compound; system; theory; remark; median energy of its other sites above the most stable [eV]
one oxygen atom introduced into the amorphous W4N structure; mean across supercells; r²SCAN on a learned potential's geometries; "a learned potential made the glass; too high, as those sites weren't relaxed in DFT"; 1.78
one oxygen atom introduced into the amorphous Ta36Si14N50 structure; mean across supercells; r²SCAN on a learned potential's geometries; "a learned potential made the glass; too high, as those sites weren't relaxed in DFT"; 2.94